{"compound": "Ni2Pt3Co", "space_group": "Cmmm", "method": "WC", "magnetic moment per atom [μB per atom]": 0.71}
{"compound": "In7P2Sb5", "space_group": "P1", "system": "Vac(Sb)^{×} center (site 4 of 5), 28-site supercell, all Δμ = 0 relative to the elemental phases", "method": "vdW-DF3-opt1", "remark": "doubtful: it includes the strain energy of another functional's geometry", "E_f [eV]": 2.01}